Computed values

When K<sub>2</sub>SrOs<sub>2</sub>O<sub>7</sub> in I4/mmm is calculated with r²SCAN, the cell volume per atom is 14 A^3/atom.
When K2Mn5Cl12 in P2/m is calculated with r2SCAN+U+rVV10, the formation energy is -1.7 eV atom⁻¹.